[r²SCAN+rVV10] SiMe3(OEt) adsorbed on bare θ-TaN(0001), ending in Ta, molecular adsorption, coverage 1.12 nm⁻² (remark: the surface is metastable, as it has a lower form; at best metastable, as a reacted form is lower in r2SCAN+rVV10): minimum C-Ta distance between adsorbate C and surface Ta = 2.58 angstrom, minimum O-Ta distance between adsorbate O and surface Ta = 2.15 angstrom, minimum H-Ta distance between adsorbate H and surface Ta = 2.04 angstrom, largest Si-O bond length change upon adsorption = 0.073 angstrom, largest Si-C bond length change upon adsorption = 0.059 angstrom, largest C-H bond length change upon adsorption = 0.054 angstrom